Simulation summary

According to r2SCAN meta-GGA, LaMg2AuIn (I4mm, No. 107) has a width of hyperbolic range of 0.00 eV and a mean interband ε2 from 800 to 2500 nm of 34.
At the r2SCAN meta-GGA level, La2Au3Zn4Sn (P-4m2) shows a plasma frequency of 4.37 eV, a rms Fermi velocity of 4.98 ×10⁵ m/s, a resistivity times mean free path of 13.7 ×10⁻¹⁶ Ω m², a lowest plasma frequency of 2.73 eV, a highest plasma frequency of 5.00 eV and a resistivity times mean free path along best axis of 10.3 ×10⁻¹⁶ Ω m².
According to r2SCAN meta-GGA, KAmO4 (C2/c) has a volume of 15.5 Å³/atom.
According to r2SCAN meta-GGA, CaNi2Al8 (Pbam) has a shear modulus of 64.7 GPa, a Young's modulus of 159 GPa, a Poisson ratio of 0.23, a density of 3.50 g/cm³, a hydrostatic bulk modulus of 98.5 GPa and a universal anisotropy index of 0.06.
According to r2SCAN meta-GGA, YZnAl3 (I4mm, No. 107) has a permittivity at 633 nm (ε1) of 0.46 and a permittivity at 633 nm (ε2) of 29.
At the r2SCAN + SOC level, K2ZnZr2F12·6H2O (P21/c) shows a valence spin splitting of 0.00 meV, a valence spin splitting coefficient α of 0.00 eV Å, a conduction spin splitting of 0.00 meV and a conduction spin splitting coefficient α of 0.00 eV Å.
At the r2SCAN meta-GGA level, CoPtGe (P21/m) shows a states at the Fermi level per eV per atom of its element (Co 3d) of 0.80, a states at the Fermi level per eV per atom of its element (Pt 5d) of 0.22, a states at the Fermi level per eV per atom of its element (Ge 4s) of 0.038 and a states at the Fermi level per eV per atom of its element (Ge 4p) of 0.22.
At the r2SCAN meta-GGA level, Ba3ScZr2O9 (P-3m1, No. 164) shows a field gradient Vzz (Sc) of -0.05 ×10²¹ V/m², a field gradient's asymmetry (Sc) of 0.00, a quadrupole coupling size (Sc) of 0.270 MHz, a highest NQR line (Sc) of 0.058 MHz, a field gradient Vzz (Zr) of -0.04 ×10²¹ V/m² and a field gradient's asymmetry (Zr) of 0.00.